| Crystal | Space group | Functional | Incompressibility [GPa] |
|---|---|---|---|
| Al₆HfIn₄Ti | No. 121 | PET-MAD-S 1.6 (machine-learned potential) | 79 |